rhombohedral Hf2Ni3Zn2 (R-3m) | DFT-r2SCAN | λ_dip (reflectance): 390 nm | reflectance at the dip: 41 %
tetragonal Ba2Pt4BiSb3 (P-4m2) | r²SCAN+rVV10 | λ_dip (reflectance): 470 nm | reflectance at the dip: 34 %
ScIr2Si (Cmcm) | DFT-r2SCAN | λ_dip (reflectance): 660 nm | reflectance at the dip: 44 %
Sr2InTeO6 (P21/c) | DFT-r2SCAN | λ_dip (reflectance): 450 nm | reflectance at the dip: 8 %